formula  case  functional  remark  shortest bond length Al-N [Å]  longest bond length Al-N [Å]  bond length Al-O (to the surface) [Å]  height above the adsorbate-free surface's top heavy atom [Å]
amorphous HfO2 surface at a coverage of 6.7 OH per nm²  Al atom (bonded to 3 N, and to O of the surface) of intact adsorbed Al(NMe2)3, coverage 0.84 per nm²  r2SCAN+rVV10  one small patch, and a learned potential made the glass; at best metastable, as a reacted form is lower  1.81  1.91  1.82  0.5